First-principles data

Task: estimate the r2SCAN, from the elastic constants result for FeCr(BO3)2 (space group R-3).
Answer: polycrystalline longitudinal sound velocity 9.13 km/s, polycrystalline transverse sound velocity 5.15 km/s and ΘD (elastic) 816 K

Task: estimate the HSE06 result for MnCN2 (space group R-3m).
Answer: highest magnetic moment on any atom 4.29 μB, magnetic polarization J 0.00 T and energy of the lowest non-ferromagnetic order relative to the ferromagnetic state -40 meV per magnetic atom

Q: What does HSEsol give for AgMg2InTe4 (silver magnesium indium telluride) (space group I-4)?
A: The E_form is -0.7 eV per atom.

Task: estimate the r2SCAN result for CsPa(BO3)2 (space group I41/amd) (non-spin-polarized).
Answer: E_form -2.9 eV per atom